First-principles data

formula; symmetry; system; theory; result
Ta₂Nb₂Mn; I4/mmm; W-on-Ta substitution, 1 in 10; vdW-DF-cx; density of states within about 0.4 eV of the Fermi level 0.851 states/eV per atom
TaTiVSnS₈; P2/m; -; LDA; "density of states within about 0.4 eV of the Fermi level 0.428 states/eV per atom; spin polarisation near the Fermi level 19.81 %; largest spin moment on one atom 0.910 μB"
Ca₂RuNiGe₂; P4̄m2; neutral antisite Ge on the Ca sublattice, 24-atom cell; HSE06; density of states within about 0.4 eV of the Fermi level 0.380 states/eV per atom
La₆SbBi₅; C2/m; -; PBEsol; "density of states within about 0.4 eV of the Fermi level 0.209 states/eV per atom; shear modulus (Hill average) 28.54 GPa; Young's modulus (Hill average) 72.68 GPa; Poisson's ratio (Hill average) 0.273; longitudinal speed of sound in a polycrystal 3.399 km/s; transverse speed of sound in a polycrystal 1.899 km/s"